First-principles data

1. PdNb2Te6 (C2/m): r2SCAN+rVV10 ⟨d⟩ from the Te site to its 3 NNs 2.796 Å